{"formula": "NiPtO4", "case": "sheet", "xc": "PBEsol", "lattice constant a [Å]": 2.961, "lattice constant b [Å]": 5.116, "mean distance to the nearest neighbour [Å]": 1.908, "height between the outermost atoms [Å]": 1.914, "shortest distance from O to its first shell of neighbours [Å]": 1.877, "longest distance from O to its first shell of neighbours [Å]": 2.003}
{"formula": "ZrHf3Si8", "sg": "Cm", "xc": "PBE", "density of states within about 0.4 eV of the Fermi level [states/eV per atom]": 0.244}
{"formula": "Sr2TiBiO6", "sg": "No. 123", "xc": "LDA", "remark": "doubtful: it includes the strain energy of another functional's geometry", "energy of formation [eV/atom]": -2.7}
{"formula": "CdPb3O4", "sg": "No. 99", "xc": "MACE-MPA-0+D3(BJ) (machine-learned potential)", "volume [Å³/atom]": 19}